Mo(NtBu)2(NMe2)2 adsorbed on bare RuO2(110) (coverage 0.85 per nm², intact) was studied in r²SCAN+rVV10 (remark: partly dissociated, with a bond stretched by over 18%; the slab's magnetism is unchecked; the slab's magnetism is probably much exaggerated; at best metastable, as a reacted form is lower in r2SCAN+rVV10), where its shortest bond from adsorbate Mo to surface O equals 2.03 Å, its shortest bond from adsorbate N to surface Ru equals 2.16 Å, its shortest bond from adsorbate N to surface O equals 1.44 Å, its largest change in Mo-N bond length on adsorption equals 0.452 Å, its largest change in C-N bond length on adsorption equals 0.058 Å and its largest change in C-C bond length on adsorption equals 0.017 Å.